Within GGA-PBEsol, monoclinic HfO2 of space group P21/c doped with V at a 3.12% cation-site fraction and N at a 1.56% anion-site fraction (fully relaxed, single Hf31VO63N SQS) (remark: not checked against measurements) is found to have an energy relative to the polar Pca21 phase of -61.9 meV per formula unit.
Within LDA, antipolar orthorhombic (Pbca) HfO2 with Sr on 6.25% of the cation sites and compensating vacancies on 3.12% of the O sites, with the dopants filling adjacent cation planes in turn, normal to the polar phase's b axis (relaxed lattice, Hf30Sr2O62 simulation cell) (remark: not checked against measurements) is found to have an energy relative to the polar Pca21 phase of -18.4 meV per formula unit.
tetragonal (P42/nmc) ZrO2 with La on 12.5% of the cation sites, Ce on 6.25% of the cation sites and compensating vacancies on 3.12% of the O sites (stress-free, one quasi-random Zr26La4Ce2O62 cell) was studied in r2SCAN+rVV10 (remark: this method missed its lab check; the polar phase is strongly distorted; the tetragonal cell is distorted, and is tetragonal only on average), where its energy relative to the polar Pca21 phase equals -21.7 meV per formula unit.
gadolinium and tantalum co-doped ZrO2, monoclinic P21/c polymorph, 12.5% and 12.5% of cation sites respectively (fully relaxed, single Zr24Gd4Ta4O64 SQS) was studied in r2SCAN+rVV10 (remark: not checked against measurements), where its energy relative to the polar Pca21 phase equals -12.2 meV per formula unit.
co-substituted antipolar Pbca-ZrO2 with Al at a cation fraction of 3.12% and F at an anion fraction of 1.56% (fully relaxed, single Zr31AlO63F SQS) was studied in HSE06 on r2SCAN+rVV10 geometries (remark: not checked against measurements), where its energy relative to the polar Pca21 phase equals 6.1 meV per formula unit.
vacancy-compensated Bi-doped HfO2 in the antipolar Pbca structure, 6.25% Bi on cation sites, 1.56% V_O on O sites (fully relaxed, single Hf30Bi2O63 SQS) was studied in r²SCAN (remark: not checked against measurements), where its energy relative to the polar Pca21 phase equals -8.6 meV per formula unit.
antipolar o-Hf0.5Zr0.5O2 (Pbca) with Te substituted at 6.25% of the cation sites (fully relaxed, single Hf15Zr15Te2O64 SQS) was studied in LDA (remark: not checked against measurements), where its energy relative to the polar Pca21 phase equals -7.8 meV per formula unit.
Within LDA, monoclinic (P21/c) ZrO2 with Gd on 3.12% of the cation sites, Ga on 3.12% of the cation sites and compensating vacancies on 1.56% of the O sites (stress-free, one quasi-random Zr30GdGaO63 cell) (remark: not checked against measurements) is found to have an energy relative to the polar Pca21 phase of -30.1 meV per formula unit.
yttrium and tantalum co-doped ZrO2, monoclinic P21/c polymorph, 6.25% and 6.25% of cation sites respectively (fully relaxed, single Zr28Y2Ta2O64 SQS) was studied in LDA (remark: not checked against measurements), where its energy relative to the polar Pca21 phase equals -33.8 meV per formula unit.
Within r²SCAN, HfO2:Gd,Ti (Pbcn, cation fractions 6.25% Gd and 3.12% Ti, compensating V_O on 1.56% of O sites) (fully relaxed, single Hf29Gd2TiO63 SQS) (remark: not checked against measurements) is found to have an energy relative to the polar Pca21 phase of 41.3 meV per formula unit.
Within GGA-PBEsol, HfO2 in the antipolar Pbca phase with Sn substituting on 3.12% of cation sites and uncompensated V_O on 1.56% of O sites (fully relaxed, single Hf31SnO63 SQS) (remark: not checked against measurements) is found to have an energy relative to the polar Pca21 phase of -11.7 meV per formula unit.
antipolar orthorhombic Pbca HfO2 with cation fractions of 3.12% lutetium and 3.12% tantalum (fully relaxed, single Hf30LuTaO64 SQS) was studied in LDA (remark: not checked against measurements), where its energy relative to the polar Pca21 phase equals -19.0 meV per formula unit.
Within r2SCAN+rVV10, Ti-doped tetragonal ZrO2 (P42/nmc) with 18.8% of the cation sites substituted (fully relaxed, single Zr26Ti6O64 SQS) (remark: this method missed its lab check; the tetragonal cell is distorted, and is tetragonal only on average) is found to have an energy relative to the polar Pca21 phase of -2.6 meV per formula unit.
Within HSE06 on r2SCAN+rVV10 geometries, antipolar orthorhombic (Pbca) HfO2 with Cd on 6.25% of the cation sites and compensating vacancies on 3.12% of the O sites (stress-free, one quasi-random Hf30Cd2O62 cell) (remark: not checked against measurements) is found to have an energy relative to the polar Pca21 phase of -16.8 meV per formula unit.
Within GGA-PBEsol, tetragonal (P42/nmc) HfO2 with Y on 6.25% of the cation sites, Si on 3.12% of the cation sites and compensating vacancies on 1.56% of the O sites (stress-free, one quasi-random Hf29Y2SiO63 cell) (remark: the same calculation in r2SCAN+rVV10 missed its lab check) is found to have an energy relative to the polar Pca21 phase of 2.7 meV per formula unit.
Ce-doped monoclinic ZrO2 (P21/c, 12.5% of cation sites) with the dopants successively filling adjacent cation planes perpendicular to the a axis of the polar phase (relaxed lattice, Zr28Ce4O64 simulation cell) was studied in r2SCAN+rVV10 (remark: not checked against measurements), where its energy relative to the polar Pca21 phase equals -16.3 meV per formula unit.